Simulation summary

crystal	case	method	remark	result
O vacancy with added N near the amorphous SiO2/amorphous InGaZnO4 interface	3.3 Å into the amorphous InGaZnO4 from interface 1	TASK	one site in one model; the passivant doesn't stay bonded at the defect; includes a wider rearrangement of the stack; an unsure charge correction; its depth differs with its charge; the same calculation in HSE06 missed its lab check	E_t − E_v (+4/+1), a-InGaZnO4 1.21 eV
O vacancy with added N near the amorphous Al2O3/amorphous InGaZnO4 interface	0.7 Å into the amorphous InGaZnO4 from interface 2	r²SCAN	one site in one model; the glass itself may hold the carrier; includes a wider rearrangement of the stack; an unsure charge correction; the same calculation in HSE06 missed its lab check	E_t − E_v (+3/+1), a-InGaZnO4 0.28 eV